Calculations on ordered GaTe0.75Se0.25 (#156) ([0001]–[11-20] shear strain: +0.75%) with HSE06+D3 (remark: without LO-TO splitting) yield a highest phonon wavenumber at q = 0 (without LO–TO splitting) of 294 cm^-1. Calculations on Ta6BSi2 (#189) with r2SCAN+rVV10 yield a ΔHf of -0.50 eV/atom. Calculations on TiPtSi (#216) (pressure: 6 GPa) with TM yield a calculated electronic band gap of 1.01 eV. Calculations on Sr2SeF2 (I4/mmm) with LDA yield a minimum optical phonon frequency ω_min at the Γ point (imaginary modes negative) of 100.4 cm^-1.